Calculated properties

WMoSe2Te2 [P3m1], neutral W vacancy, 24-atom cell / PBE+D3(BJ) / computed energy gap between occupied and unoccupied states 0.000 eV
CoNiGe4 [R-3m], Ge_Co^{×}, 24-atom cell / optB88-vdW / electronic density of states near the Fermi level (within about 0.4 eV) 0.382 states/eV per atom
bronze-phase titania, V_O^{×} (site 2 of 4), 36-atom cell, O-rich / DFT-r2SCAN (remark: doubtful: it includes the strain energy of another functional's geometry) / ΔE_f 5.4 eV
CoNi3Ge2Si2 [Pm] / DFT-PBEsol / electronic density of states near the Fermi level (within about 0.4 eV) 0.315 states/eV per atom